{"compound": "NbTa2ScC4", "space_group": "P2/m, no. 10", "method": "r2SCAN", "average Bader charge of Sc [e]": 1.71, "average Bader charge of Ta [e]": 2.06, "average Bader charge of Nb [e]": 1.87, "average Bader charge of C [e]": -1.92}
{"compound": "Ti2BiRbO6", "space_group": "C2/c, no. 15", "method": "r2SCAN", "average Bader charge of Rb [e]": 0.86, "average Bader charge of Bi [e]": 1.96, "average Bader charge of Ti [e]": 2.24, "average Bader charge of O [e]": -1.22}
{"compound": "Ge5Te6", "space_group": "C2/m", "method": "r2SCAN+rVV10", "average Bader charge of Ge [e]": 0.40, "average Bader charge of Te [e]": -0.33}
{"compound": "C22H24Er2O16", "space_group": "P-1, no. 2", "method": "r2SCAN+rVV10", "average Bader charge of Er [e]": 2.32, "average Bader charge of H [e]": 0.25, "average Bader charge of C [e]": 0.45, "average Bader charge of O [e]": -1.29}
{"compound": "Al3PtMg", "space_group": "Pnma, no. 62", "method": "r2SCAN", "average Bader charge of Mg [e]": 1.54, "average Bader charge of Pt [e]": -4.54, "average Bader charge of Al [e]": 1.00}
{"compound": "CuPbLi2F8", "space_group": "Cmmm, no. 65", "method": "r2SCAN+U", "average Bader charge of Li [e]": 0.93, "average Bader charge of Pb [e]": 2.50, "average Bader charge of Cu [e]": 1.45, "average Bader charge of F [e]": -0.73}
{"compound": "AgAuI2Cl2", "space_group": "C2/c", "method": "r2SCAN+rVV10", "average Bader charge of Ag [e]": 0.51, "average Bader charge of Au [e]": 0.46, "average Bader charge of I [e]": -0.06, "average Bader charge of Cl [e]": -0.42}
{"compound": "ZnBaOSe", "space_group": "P3m1, no. 156", "method": "r2SCAN", "average Bader charge of Ba [e]": 1.52, "average Bader charge of Zn [e]": 0.92, "average Bader charge of O [e]": -1.38, "average Bader charge of Se [e]": -1.06}
{"compound": "Pt3FeSc2Si4", "space_group": "P-4m2, no. 115", "method": "r2SCAN", "average Bader charge of Sc [e]": 1.67, "average Bader charge of Fe [e]": 0.11, "average Bader charge of Pt [e]": -2.24, "average Bader charge of Si [e]": 0.81}
{"compound": "K2AtCl", "space_group": "R-3m, no. 166", "method": "r2SCAN+rVV10", "average Bader charge of K [e]": 0.83, "average Bader charge of At [e]": -0.79, "average Bader charge of Cl [e]": -0.87}
{"compound": "gold(III) phosphate", "space_group": "C2/c, no. 15", "method": "r2SCAN", "average Bader charge of Au [e]": 1.39, "average Bader charge of P [e]": 3.86, "average Bader charge of O [e]": -1.31}
{"compound": "BaGeSiS4", "space_group": "P21/m, no. 11", "method": "r2SCAN+rVV10", "average Bader charge of Ba [e]": 1.53, "average Bader charge of Ge [e]": 0.86, "average Bader charge of Si [e]": 2.71, "average Bader charge of S [e]": -1.27}
{"compound": "Tl2BaNbCl8", "space_group": "P2/m", "method": "r2SCAN+rVV10", "average Bader charge of Tl [e]": 0.77, "average Bader charge of Ba [e]": 1.64, "average Bader charge of Nb [e]": 2.18, "average Bader charge of Cl [e]": -0.67}
{"compound": "RhPb2LiO6", "space_group": "P21/c, no. 14", "method": "r2SCAN", "average Bader charge of Li [e]": 0.91, "average Bader charge of Pb [e]": 1.94, "average Bader charge of Rh [e]": 1.54, "average Bader charge of O [e]": -1.05}
{"compound": "PtRhCaSi2", "space_group": "I-4m2, no. 119", "method": "r2SCAN", "average Bader charge of Ca [e]": 1.41, "average Bader charge of Rh [e]": -0.83, "average Bader charge of Pt [e]": -1.48, "average Bader charge of Si [e]": 0.45}
{"compound": "Co2IO6", "space_group": "P2/m", "method": "r2SCAN+U", "average Bader charge of Co [e]": 1.62, "average Bader charge of I [e]": 3.59, "average Bader charge of O [e]": -1.14}
{"compound": "Sc2NH2", "space_group": "P-3m1, no. 164", "method": "r2SCAN", "average Bader charge of Sc [e]": 1.74, "average Bader charge of N [e]": -1.93, "average Bader charge of H [e]": -0.77}
{"compound": "Pt2ScCa2", "space_group": "C2/c, no. 15", "method": "r2SCAN", "average Bader charge of Ca [e]": 1.36, "average Bader charge of Sc [e]": 1.41, "average Bader charge of Pt [e]": -2.07}
{"compound": "Zr2Hf3YN6", "space_group": "C2/m, no. 12", "method": "r2SCAN", "average Bader charge of Y [e]": 1.82, "average Bader charge of Hf [e]": 2.16, "average Bader charge of Zr [e]": 1.80, "average Bader charge of N [e]": -1.99}
{"compound": "Ni15HfSb4", "space_group": "P4/mmm, no. 123", "method": "r2SCAN", "average Bader charge of Hf [e]": 1.60, "average Bader charge of Ni [e]": -0.19, "average Bader charge of Sb [e]": 0.30}
{"compound": "Ga12Zn6Mg", "space_group": "R-3, no. 148", "method": "r2SCAN", "average Bader charge of Mg [e]": 1.55, "average Bader charge of Zn [e]": 0.01, "average Bader charge of Ga [e]": -0.13}
{"compound": "Hf4GaSnN2", "space_group": "P-6m2", "method": "r2SCAN", "average Bader charge of Hf [e]": 1.53, "average Bader charge of Ga [e]": -1.13, "average Bader charge of Sn [e]": -0.98, "average Bader charge of N [e]": -2.00}
{"compound": "UKRb2Se4", "space_group": "P2/m, no. 10", "method": "r2SCAN+rVV10", "average Bader charge of Rb [e]": 0.79, "average Bader charge of K [e]": 0.78, "average Bader charge of U [e]": 2.02, "average Bader charge of Se [e]": -1.10}
{"compound": "MoRh3Zn2", "space_group": "P4/mmm", "method": "r2SCAN", "average Bader charge of Mo [e]": 0.82, "average Bader charge of Rh [e]": -0.55, "average Bader charge of Zn [e]": 0.42}
{"compound": "IrFe7", "space_group": "P4/mmm, no. 123", "method": "r2SCAN", "average Bader charge of Fe [e]": 0.18, "average Bader charge of Ir [e]": -1.24}
{"compound": "chalcopyrite SnMgSb2", "method": "r2SCAN+rVV10", "average Bader charge of Mg [e]": 1.54, "average Bader charge of Sn [e]": 0.41, "average Bader charge of Sb [e]": -0.97}
{"compound": "Ga3PdCa", "space_group": "Cmcm, no. 63", "method": "r2SCAN", "average Bader charge of Ca [e]": 1.41, "average Bader charge of Pd [e]": -0.96, "average Bader charge of Ga [e]": -0.15}
{"compound": "Mg5NbRh6", "space_group": "Cmmm", "method": "r2SCAN", "average Bader charge of Mg [e]": 1.59, "average Bader charge of Nb [e]": 1.36, "average Bader charge of Rh [e]": -1.55}
{"compound": "CaPd3As2", "space_group": "C2/m", "method": "r2SCAN", "average Bader charge of Ca [e]": 1.45, "average Bader charge of Pd [e]": -0.27, "average Bader charge of As [e]": -0.32}
{"compound": "weberite FeNiNa2F7", "method": "r2SCAN+U", "average Bader charge of Na [e]": 0.92, "average Bader charge of Ni [e]": 1.51, "average Bader charge of Fe [e]": 2.14, "average Bader charge of F [e]": -0.78}
{"compound": "Sc3Mn3S8", "space_group": "C2/m, no. 12", "method": "r2SCAN", "average Bader charge of Mn [e]": 1.31, "average Bader charge of Sc [e]": 1.89, "average Bader charge of S [e]": -1.20}
{"compound": "Ti2CaN3", "space_group": "Immm, no. 71", "method": "r2SCAN", "average Bader charge of Ca [e]": 1.46, "average Bader charge of Ti [e]": 1.89, "average Bader charge of N [e]": -1.75}